DFT results

1. BaWS4 (I-4): r²SCAN+rVV10 magnetic moment 0.00 μ_B/atom
2. As4 Cs1 I1 O6 (P6/mmm): vdW-DF3-opt2 magnetic moment 0.00 μ_B/atom
3. LaThTc3Os (C2/m): DFT (PBE) magnetic moment 0.00 μ_B/atom
4. Ba4 Cu1 Ga1 Si2 (Amm2): r²SCAN+rVV10 magnetic moment 0.00 μ_B/atom